When Hf on Al's site in GaAl3P4 in P-43m (an ordered alloy, in the growth that favours it most, with chemical potentials relative to the elements of -1.82 eV for Hf and -0.44 eV for Al) is calculated with r2SCAN with HSE06 band edges (remark: the defect may not keep this charge in a larger cell; not checked against measurements), the defect formation energy ΔHD,q (q = -1, EF = EV) is 5.44 eV.
We ran harmonic transition-state theory on optB88-vdW//rev-vdW-DF2 on the reaction Ru(C2H5)Cp(CO)2* → Ru(C2H5)Cp(CO)* + CO* on Ru(10-15) precovered with 8.9 O per nm² (1.69 nm² cell) (remark: the same calculation in rev-vdW-DF2 missed its lab check on clean surfaces' barriers; the layer rearranges into a higher form than its reference, and a lower one may exist; the layer has a lower arrangement that the search missed; the barrier may be too high, as the path starts above the reactants' lowest state; the search may have missed a lower arrangement of the layer; may be too fast, as any rise to the separated fragments isn't counted) and found that its log₁₀ of the forward rate constant kf (s⁻¹) at 200 °C is 5.9, its log₁₀ of the forward rate constant kf (s⁻¹) at 300 °C is 7.0 and its log₁₀ of the forward rate constant kf (s⁻¹) at 400 °C is 7.9.
We ran PW6B95-D3(BJ)//ωB97X-D3(BJ) on the pre-reactive complex in the gas-phase reaction of RuCl4 with CH3CH(CH3)OH forming Ru(CH3CH(CH3)O)Cl3 and HCl (singlet state) (remark: not checked against measurements; a ground state's spin is unsure) and found that its ΔH(298 K) relative to separated reactants is -65.8 kJ mol⁻¹.
We ran DFT-r2SCAN on a H interstitial in hexagonal La2O3 (-1 charge state, D3d symmetry) and found that its H–O separation averaged over 6 neighbours of the defect's hydrogen atom (70-site supercell, single-k-point sampling) is 2.559 angstrom and its total magnetic moment (spin contribution) is 0 μB.